DFT results

## P_Al at the Σ5 (210)[001] STGB of CsCl-type NiAl, 0.73 nm² per solute atom
RPBE results
remark: not checked against measurements
impurity segregation energy at the most favourable site with respect to a substitutional lattice site in bulk NiAl (negative = exothermic): -0.95 eV